Simulation summary

crystal & symmetry & case & method & result \\
\hline
Cs$_5$C$_6$ & #20 & - & HSE06 hybrid DFT & calculated electronic band gap 0.0 eV \\
Co$_4$IrPt$_4$ & #12 & (001) slab, slab: large & r2SCAN meta-GGA & meta-GGA (r2SCAN) adsorption energy for *O 1.25 eV \\